First-principles data

1. rhombohedral ordered K₀.₅Na₀.₅TcCl₆ in R3̄m: PET-MAD-S 1.6 (machine-learned potential) formation energy per atom -1.1 eV/atom
2. anti-ReO3 Cu₃N, nitrogen-site germanium, 1 in 8: DFT (PBEsol) (remark: doubtful: two programs disagree under PBEsol) energy of substitution 0.9 eV
3. Y6GeTe3Se2 in C2/m: BEEF-vdW computed bandgap energy 0.0 eV
4. TaNb2CrN2 in P4/nmm, (100) surface, 7.6 Å film: DFT (PBEsol) (remark: doubtful) computed bandgap energy 0.0 eV
5. trigonal InCdTiCl₆ in P312, (112̄0) surface, 6.6 Å film: HSE06 hybrid DFT electron affinity 3.4 eV
6. hexagonal Mn₃Sn in P6₃/mmc, (0001) surface, 6.4 Å film: DFT-LDA electronic density of states near the Fermi level (within about 0.2 eV) 1.550 states/eV per atom, spin polarization P close to the Fermi level 14.38 %, maximum site-projected spin moment 2.106 μ_B
7. tetragonal Hf₈Al in I4/mmm, (110) surface, 13.2 Å film: r2SCAN meta-GGA computed bandgap energy 0.0 eV
8. HfSe3, sheet: vdW-DF3-opt2 computed width of the largest electronic gap close to EF 0.589 eV, computed highest occupied to lowest unoccupied eigenvalue gap 0.589 eV
9. triclinic Sc₅CNCl₇ in P1, close pair: HISS (remark: doubtful: it includes the strain energy of another functional's geometry) pair interaction energy E_int (negative values indicate attraction) 0.115 eV
10. tetragonal MgTa₂O₆ in P4₂/mnm, magnesium-site cobalt, 1 in 4: HSE06 hybrid DFT energy of substitution 2.6 eV
11. zircon-type HfSiO₄, hafnium-site silver, 1 in 6: r2SCAN meta-GGA (remark: doubtful: the moment doesn't fit the electron count, so bands are partly filled on this k-mesh) computed width of the largest electronic gap close to EF 4.638 eV, computed highest occupied to lowest unoccupied eigenvalue gap 0.000 eV [experiment: undoped HfSiO4 (amorphous): band gap = 6.0 eV]
12. Fe2Pd6Ag, (001) film, about 8 Å thick (on the ordered crystal's own axes): DFT (PBEsol) work function φ 4.4 eV
13. trigonal BaTlAs in P3m1, (112̄0) surface, 6.9 Å film: HSE06 hybrid DFT electron affinity 2.4 eV
14. Pb2Sn3HgTe6 in P-1, neutral Te vacancy (next to 2 Hg, 1 Pb and 3 Sn), 36-atom cell: MS-PBEl electronic density of states near the Fermi level (within about 0.4 eV) 0.309 states/eV per atom
15. InNbO4 in P2/c, (001) surface, 7.7 Å film: optB86b-vdW computed bandgap energy 2.6 eV
16. orthorhombic V₅Au in Cmmm, (100) surface, 6.5 Å film: HISS (remark: doubtful: it includes the strain energy of another functional's geometry) E_surf 2.8 J/m^2
17. tetragonal Ti₆C₂O in P4₂/mnm, (001) surface, 4.6 Å film: r2SCAN+D3(BJ)-ATM electronic density of states near the Fermi level (within about 0.2 eV) 0.965 states/eV per atom
18. trigonal Pb₆Se₅Te in P3̄m1: r2SCAN meta-GGA (remark: doubtful) hole effective mass (harmonic mean over directions) 0.141 m_0
19. monoclinic VOF₂ in P2₁/c: PBEsol+DMFT largest screened d-shell local moment in the paramagnetic phase 1.049 μ_B, max. d-shell μ_inst 1.554 μ_B
20. orthorhombic PdS₂, sheet, 1 layer: r2SCAN meta-GGA electron affinity 4.3 eV
21. orthorhombic Rb₂Mg₂BiAs in Imma: PET-OMat-S (machine-learned potential) speed of sound (shear waves, polycrystal) 1.701 km s⁻¹, θD from the mean sound velocity 173.3 K
22. tetragonal ordered In₀.₆Ga₀.₄Sb in I4̄m2, (100) surface, 9.0 Å film: optPBE-vdW computed bandgap energy 0.4 eV
23. trigonal SrSn₂Te₃ in P3̄m1, (112̄0) surface, 11.3 Å film: HSE06 hybrid DFT E_surf 0.4 J/m^2
24. Mg4Zn4TeSe7 in Pm: HSE06 hybrid DFT formation energy per atom -1.1 eV/atom
25. MnCo4Ni8 in C2/m, (100) surface, 11.7 Å film: HSE06 hybrid DFT computed bandgap energy 0.0 eV
26. CdInSbS in R3m, (11-20) surface, 6.6 Å film: r2SCAN meta-GGA ⟨dNN⟩ 2.589 Å, film thickness t from the outermost nuclear positions 5.254 Å, closest atom–atom distance 2.466 Å
27. trigonal SrBeSbH in P3m1: PET-OMat-S (machine-learned potential) modulus of rigidity (Hill average) 36.76 GPa, Young's modulus E in the Hill approximation 88.46 GPa, C11 113.1 GPa, C12 28.22 GPa, C13 23.02 GPa, C33 79.45 GPa
28. orthorhombic WRu₂Pt in Cmcm: MACE-MPA-0 (machine-learned potential) atomic volume 15 Å3/atom
29. ScIn2Hf4N7 in C2/m, Al substituting for In, 1 in 4: HSE12 electronic density of states near the Fermi level (within about 0.4 eV) 0.114 states/eV per atom
30. monoclinic Ti₃VZnAlC₂ in Cm: HSE06 hybrid DFT (remark: doubtful: it includes the strain energy of another functional's geometry) formation energy per atom -0.7 eV/atom
31. tetragonal BaYBi in I4/mmm, (001) surface, 9.1 Å film: HSEsol work function φ 1.9 eV
32. pyrochlore Eu₂Sn₂O₇, oxygen-site sulfur (next to 4 Eu), 1 in 28: DFT (PBEsol) lattice parameter a 10.58 Å, average distance from the impurity site to the 4 nearest atoms 2.482 Å, per-atom volume change ΔV/V0 2.572 %